First-principles data

formula & method & average volume per atom [A^3/atom] \\
\hline
gamma′-Co$_{4}$N & PET-OMat-S (machine-learned potential) & 10 \\